Simulation summary

* La2SiO5 (C2/c), +3% biaxial strain in the (001) plane, other dimensions held: r²SCAN mean NN distance 1.928 Å, minimum first-shell distance around Si 1.641 Å, longest Si bond length in the first coordination shell 1.661 Å
* NbVRu₃Si₂ (R3m, rhombohedral), biaxially strained by +3% in the (0001) plane, cell otherwise fixed: r²SCAN mean NN distance 2.552 Å, minimum first-shell distance around V 2.560 Å, longest V bond length in the first coordination shell 3.118 Å
* SnS2, sheet: r²SCAN mean NN distance 2.574 Å, geometric thickness (center to center of the outermost atoms) 2.925 Å, a-axis length 3.670 Å, mean bond length between the Sn site and its 6 nearest neighbours 2.574 Å
* Cs₃K₂AuBi₂ (R-3m, rhombohedral), strained +5.4% in shear between [0001] and [11-20]: r²SCAN mean NN distance 3.372 Å, minimum first-shell distance around Cs 3.697 Å, longest Cs bond length in the first coordination shell 4.666 Å
* Mo₁₅Co (Pm-3m, cubic), +1.5% axial strain along [111] at fixed cross-section: PBEsol mean NN distance 2.699 Å, minimum first-shell distance around Co 2.702 Å, longest Co bond length in the first coordination shell 2.738 Å
* W₂Ta₃Ni (P4/mmm, tetragonal), strained +2.25% in shear between [001] and [100]: r²SCAN mean NN distance 2.701 Å, minimum first-shell distance around W 2.622 Å, longest W bond length in the first coordination shell 2.795 Å
* CsRbSn₂O₃ (R-3m, rhombohedral), strained +3.6% in shear between [1-100] and [0001]: HSE06 mean NN distance 2.360 Å, minimum first-shell distance around O 2.047 Å, longest O bond length in the first coordination shell 2.056 Å
* ZnTl3AsSe4 (P1), +1% biaxial strain in the (001) plane, other dimensions held: HSE06 mean NN distance 2.569 Å, minimum first-shell distance around Tl 2.658 Å, longest Tl bond length in the first coordination shell 2.721 Å